Within DFT-LDA, Sr-substituted rocksalt CaO (1 Sr_Ca per 16-f.u. cell) (at equilibrium lattice parameters) (remark: not checked against measurements) is found to have a ΔE_mix vs. 0.937 CaO + 0.063 SrO, both rock salt of 18.4 meV per formula unit.